Calculated properties

compound & space group & case & theory & result \\
\hline
CuSbTe & #62 & (1 1 0) slab, 8.2 Å thick film & SCAN+rVV10 & calculated band gap 0.58 eV \\
AlB2-type NbB2 & P6/mmm & Al substituting for B, 12.5% Al & BEEF-vdW & density of states within about 0.4 eV of the Fermi energy 0.353 states/eV per atom \\
Co$_{5}$IrRu$_{4}$ & #156 & Cu$_{\mathrm{Co}}$ center (site 1 of 5), Cu doping level: 20% & PBEsol+DMFT & largest local d moment surviving at long times in the paramagnet 0.873 Bohr magnetons; largest instantaneous d-shell magnetic moment 1.660 Bohr magnetons \\
Ag$_{6}$Au$_{2}$Sb & #71 & (0 1 0) slab, 4.3 Å thick film & PBEsol & density of states within about 0.2 eV of the Fermi energy 0.338 states/eV per atom \\